First-principles data

* C on Si's site near the interface of nitrided SiO2 on 4H-SiC(11-20), 0.9 Å into the 4H-SiC from interface 1, at a site bonded to 1 C + 2 N + 1 O: HSE06 (remark: one site in one model) net spin magnetic moment in charge state +2 0.00 μ_B, nearest-neighbor distance of the C atom, to O, charge state +2 1.329 Å, IAO partial charge on C (charge state +2) 0.55 e
* hydrogen interstitial near the heterointerface of an amorphous La$_{2}$O$_{3}$ film on amorphous SiO$_{2}$, 2.4 Å into the amorphous SiO2 from interface 1, bonded to 1 O at charge +1, bonded to 1 Si at charge -1: HSE06 (remark: one site in one model) net spin magnetic moment in charge state +1 0.00 μ_B, nearest-neighbor distance of the H atom, to O, charge state +1 0.970 Å, IAO partial charge on H (charge state +1) 0.46 e
* O vacancy with added N near the amorphous SiO$_{2}$/amorphous InGaZnO$_{4}$ interface, 6.3 Å into the amorphous InGaZnO4 from interface 2: HSE06 (remark: one site in one model; its depth differs with its charge) net spin magnetic moment in charge state +5 0.00 μ_B, nearest-neighbor distance of the N atom, to O, charge state +5 1.204 Å, IAO partial charge on N (charge state +5) 0.27 e
* Re on Mo's site beside O on Te's site in free-standing monolayer 2H-MoTe2: HSE06 (remark: the spin is unsure; may be a broken-symmetry spin state; such sites, shapes and spins missed their lab check) total spin magnetisation (q = -1) 0.0 μ_B
* a Si dangling bond (backed by two Si and one O) with added H near the interface of Hf0.5Zr0.5O2/SiO2 on Si(001), 0.6 Å into the Si from interface 1, the upper (001) face of Si against SiO2: HSE06 (remark: one site in one model) net spin magnetic moment in charge state 0 0.00 μ_B
* a regular Si-Si bond with added O near the interface of SiO2 on Si(001) (model 2), 1.9 Å into the Si from interface 1: HSE06 (remark: one site in one model) net spin magnetic moment in charge state 0 0.00 μ_B, nearest-neighbor distance of the O atom, to Si, charge state 0 1.620 Å, IAO partial charge on O (charge state 0) -0.91 e
* an O vacancy with 2 N in place of 2 O beside it near the interface of monoclinic HfO2(001) on amorphous SiO2, 0.2 Å into the monoclinic HfO2 from interface 1: HSE06 (remark: one site in one model; involves a charge at which two N have bonded as N2 or its anion; the defect moves or rebonds away from this site; its depth differs with its charge) net spin magnetic moment in charge state +6 0.00 μ_B
* a Ga vacancy near the interface of SiO2 on GaN(1-100), 6.2 Å into the GaN from interface 2, at a site bonded to 4 N: HSE06 (remark: one site in one model) net spin magnetic moment in charge state -1 2 μ_B, R$_{min}$(N-N) across the vacancy (charge -1) 3.44 Å, maximum Hirshfeld spin moment on a single atom (N), charge state -1 0.74 μ_B
* O vacancy with added H near the interface of HfO$_{2}$/SiO$_{2}$ on Si(001) (model 2), 1.0 Å into the amorphous SiO2 from interface 1, the upper (001) face of Si against SiO2: HSE06 (remark: one site in one model) net spin magnetic moment in charge state -1 0.00 μ_B, nearest-neighbor distance of the H atom, to Si, charge state -1 1.454 Å, IAO partial charge on H (charge state -1) -0.17 e
* N dangling bond (backed by two Si) with O in place of the N near the interface of SiO2 on Si3N4, 0.4 Å into the amorphous Si3N4 from interface 1: HSE06 (remark: one site in one model) net spin magnetic moment in charge state 0 0.00 μ_B, nearest-neighbor distance of the O atom, to Si, charge state 0 1.630 Å, IAO partial charge on O (charge state 0) -0.90 e
* an O vacancy near the interface of orthorhombic Hf0.5Zr0.5O2(100) on amorphous Al2O3, 3.4 Å into the amorphous Al2O3 from interface 1, at a site bonded to 3 Al: HSE06 (remark: one site in one model) net spin magnetic moment in charge state 0 0.00 μ_B, R$_{min}$(Al-Al) across the vacancy (charge 0) 2.56 Å
* H interstitial close to the Ge(001)/GeO$_{2}$ interface, 1.9 Å into the amorphous GeO2 from interface 2, bonded to 1 O at charge +1, bonded to 1 Ge at charge -1: HSE06 (remark: one site in one model) net spin magnetic moment in charge state +1 0.00 μ_B, nearest-neighbor distance of the H atom, to O, charge state +1 0.982 Å, IAO partial charge on H (charge state +1) 0.39 e
* one H atom on free-standing graphene with a six-atom hole (one ring) whose 6 rim atoms are replaced by O, where it lands: HSE06-D3(BJ) on r2SCAN+rVV10 geometries net magnetic moment 1 μ_B
* V_O–2H complex near the o-Hf$_{0.5}$Zr$_{0.5}$O$_{2}$(100)/a-SiO$_{2}$ interface, 1.9 Å into the amorphous SiO2 from interface 1: HSE06 (remark: one site in one model; the passivant doesn't stay bonded at the defect; the defect moves or rebonds away from this site) net spin magnetic moment in charge state +4 0.00 μ_B
* oxygen interstitial near the heterointerface of an amorphous HfO$_{2}$ film on amorphous InGa$_{3}$Zn$_{2}$O$_{8}$, 0.0 Å into the amorphous HfO2 from interface 2, bonded to 2 O at charge +2, bonded to 2 Hf + 1 In + 1 Zn at charge -2: HSE06 (remark: one site in one model; the defect moves or rebonds away from this site) net spin magnetic moment in charge state -2 0.00 μ_B, nearest-neighbor distance of the O atom, to Zn, charge state -2 1.969 Å, IAO partial charge on O (charge state -2) -0.93 e
* C on O's site with added H near the interface of amorphous HfO2 on amorphous InGaZnO4, 6.1 Å into the amorphous InGaZnO4 from interface 1: HSE06 (remark: one site in one model; the passivant doesn't stay bonded at the defect) net spin magnetic moment in charge state +5 0.00 μ_B